First-principles data

formula & symmetry & method & volume [A^3/atom] \\
\hline
LuY$_{3}$Cu$_{4}$Mg$_{12}$S$_{20}$ & Pmm2 & r²SCAN & 18.2 \\
Pb2Sc5Zr2N6 & P63/mmc & r²SCAN+rVV10 & 14.2 \\
intermetallic KCu$_{4}$Sn$_{2}$ & R$\bar{3}$m & r²SCAN+rVV10 & 20.4 \\
Ac3AsSe3 & R3c & r²SCAN & 30.0 \\